Calculated properties

When ordered PbSe₀.₁₂₅S₀.₃₇₅Te₀.₅ [I4/mmm, #139] is calculated with r²SCAN (remark: doubtful: the cell and its end members may not have kept one structure), the energy of mixing from Pb2SeTe and Pb2STe in the P4/mmm structure is -0.533 meV/atom.